DFT results

At the OFR2 level, Hf2V2CN3 [Pmm2, #25] (remark: doubtful: it includes the strain energy of another functional's geometry) shows a ΔE_f of -1.4 eV/atom.
At the HSE06+D3(BJ) level, TiSnTe4 [P3m1, #156] shows a N(E) within ~0.2 eV of E_F of 0.309 states/eV per atom, a Hill-averaged shear modulus G_H of 18.79 GPa, a VRH-averaged elastic modulus E of 48.41 GPa, a C11 of 83.08 GPa, a C12 of 30.33 GPa and a C13 of 20.37 GPa.
At the r²SCAN+SOC level, Pt2InF8 [C2/m, #12] shows a N(E) within ~0.4 eV of E_F of 0.224 states/eV per atom.
According to vdW-DF3-opt1, aluminium [I4/mmm, #139] (remark: doubtful) has a mean Fermi velocity ⟨v_F⟩ of 14.76 10⁵ m/s.
At the MGGAC level, SrAg2SiS4 [I222] shows a theoretical E_g^dir of 1.569 eV.
At the DFT-HSE06 level, Ba4Hf3O10 [I4/mmm, #139] ([100]–[001] shear strain: +0.75%) shows a theoretical E_g^dir of 5.293 eV, an E_strain of 0.180 meV/atom and a τ_shear of 0.499 GPa.
At the optB88-vdW level, LaHI2 [R3m, #160] (remark: without LO-TO splitting) shows a maximum zone-center phonon frequency (no LO-TO splitting) of 878 cm^-1.
According to DFT-HSE06, InAl3SbAs3 [P3m1, #156] ((10-10) plane strained biaxially by +1.5%) has a theoretical E_g^dir of 0.969 eV, an E_strain of 4.787 meV/atom and an avg. in-plane stress (+ = tension) of 1.951 GPa.
According to Stillinger-Weber (force field), Cd3Hg3Se2Te3S [Cm, #8] has a cell volume per atom of 30 Å³ per atom.
In experiments on unstrained LiTaO3 (R3c), the smallest direct gap is 4.9 eV (298 K). At the DD-r²SCANH level, ferroelectric lithium metatantalate [R3c, #161] ((0001) plane strained biaxially by +4.5%) shows a theoretical E_g^dir of 5.745 eV.
At the DSH level, CsK2Rb2F5 [C2/m, #12] shows a theoretical E_g^dir of 11.68 eV.
According to DFT-PBEsol, AlBP2 [P3m1, #156] (ε = +2% along [11-20], all other strain components zero) has a theoretical E_g^dir of 1.050 eV.
According to DFT-PBEsol, Ag2InAlO2Se2 [P1, #1] (remark: doubtful: it relaxed to a cell whose proportions differ from the given one's by over 8%) has a ΔE_f of -0.9 eV/atom.
According to DFT-HSE06, Ag5Sn [R32, #155] ((10-10) plane strained biaxially by +3.6%) (remark: without LO-TO splitting) has a maximum zone-center phonon frequency (no LO-TO splitting) of 134 cm^-1.
According to GAM, Ba2V2Se2OF2 [I4/mmm, #139] (remark: not the ground state) has a ΔE_f of -2.0 eV/atom.
At the DFT-HSE06 level, MgGeF6 [Fm-3m] shows a theoretical E_g^dir of 8.352 eV.